| Formula | Case | Method | Result |
|---|---|---|---|
| β-Si3N4(0001) with 6.0 NH2 and 6.0 NH per nm², then modified (added HCl: 2.7 per nm²) | recoil ejection of NH4 from the surface, kick along the outward normal to the group NH4 as a whole, which has no covalent bonds to the surface and whose N lies 1.01 Å below the highest atom, 1.50 nm² cell at 0 K, one trajectory after a recoil of 5.961 eV | r2SCAN molecular dynamics | maximum atomic displacement in the slab as the NH4 clears the surface 0.09 Å |
| hydroxylated monoclinic HfO2(-111), with 2.3 terminal OH and 2.3 bridging OH per nm² | recoil ejection of OH from the surface, 6.542 eV center-of-mass recoil of OH along the outward normal, with its O atom 0.57 Å below the highest atom and 1 O-Hf bond to the substrate, cell area 1.31 nm², T = 0 K, one trajectory | r2SCAN molecular dynamics | maximum atomic displacement in the slab as the OH clears the surface 0.51 Å |
| α-cristobalite SiO2(101) with 4.9 Si-H per nm² | recoil ejection of SiH from the surface, single trajectory, recoil energy 23.13 eV, whole SiH group kicked along the outward surface normal, 3 Si–O bonds to the surface, group's Si atom 1.35 Å below the topmost atom, 1.63 nm² cell, 0 K | r2SCAN molecular dynamics | maximum atomic displacement in the slab as the SiH clears the surface 0.78 Å |